monoclinic ordered Sn0.5Ge0.5Sb2S1.5Te2.5 (Pm, no. 6) by PBE0 (remark: doubtful: it includes the strain energy of another functional's geometry) -> mixing enthalpy with respect to Pm Ge2Sb4S3Te5 and Pm Sn2Sb4S3Te5 7.983 meV atom⁻¹